We ran r²SCAN+rVV10 on the reaction C2H2(g) → C2H2* (addition to dangling bonds; one C atom bonds to each site) at two neighbouring rebonded atoms at a step's foot (bare Si and bare Si) on clean Si(001)-2×1 with rebonded SB steps (4.73 nm² cell) (remark: a structure isn't fully relaxed; the steps were kept buckled, though a level form with spins is lower in some methods) and found that its zero-point vibrational contribution to the energy of reaction, with the separated reactants as the zero of energy and the product as the final state is 0.15 eV.
We ran r²SCAN+rVV10 on the etch step (*N)3Si(NH2) + HCl(g) → (*N)3SiCl + NH3(g) (HCl replacing NH2) on β-Si3N4(10-10) with 4.5 NH2 and 4.5 NH per nm² (1.32 nm² cell) and found that its ZPE(separated products) − ZPE(separated reactants) is 0.05 eV.
When the reaction N-TiCl3* + NH → N-TiCl2(NH)* + Cl (ligand's substitution by a radical; following N-H* + TiCl4 → N-TiCl3* + HCl; the grafted Ti is bonded to one N and two NH of the surface) on TiN(111), with a full layer of NH in the places of the next N (0.93 nm² cell) is calculated with r²SCAN+rVV10, the change in zero-point energy from the separated reactants to the separated products is 0.12 eV.
We ran r²SCAN+rVV10 on the reaction Si2H6 → SiH3* + SiH3* (dissociative adsorption) on bare W(110) (1.13 nm² cell) and found that its zero-point vibrational contribution to the energy of reaction, with the separated reactants as the zero of energy and the product as the final state is -0.07 eV.
We ran r²SCAN+rVV10 on the etch step *ZnBr + *O + HBr(g) → *ZnBr-Br + *O-H, where Br is shared with Zn (HBr splitting its H-Br bond; once the site has reacted with 1 HBr) on bare WZ ZnO (10-10) surface (1.34 nm² surface cell) and found that its zero-point energy difference, product minus isolated reactants is 0.15 eV.
We ran r²SCAN+rVV10 on the reaction Sn-O + CH3OH → Sn-OCH3 + H-O of one molecule with one Sn-O bond in amorphous SnO2 (at one 1.92 Å bond picked for a low transition state, with the attacked Sn bonded to 6 O, and the leaving O to 2 Sn at an angle of 140° to the bond) (remark: a learned potential made the glass; other bonds change too; the attacked bond doesn't fully break) and found that its ZPE correction to the reaction energy (from the gas-phase molecule and pristine glass) is 0.15 eV.
When the etch step *Al + *OH + HI(g) → *Al-I + H2O(g) (HI turning OH into H2O) on AlN(10-10) with coadsorbed OH (one on each surface Al) and H (one on each surface N) (0.93 nm² surface cell) is calculated with r²SCAN+rVV10 (remark: the surface is metastable, as it has a lower form), the ZPE(separated products) − ZPE(separated reactants) is 0.06 eV.
When the ligand transfer Cl* + Hacnac → acnac* + HCl (acnac = 4-iminopent-2-en-2-olate), which hands acnac to a top Cu atom (originally bonded to 3 Cl) on CuCl(110) (1.60 nm² cell) is calculated with r²SCAN+rVV10 (remark: the product has a lower form; the whole slab distorted, so it may not be the real surface), the ΔE_ZPE for the reaction, from isolated reactants to isolated products is -0.14 eV.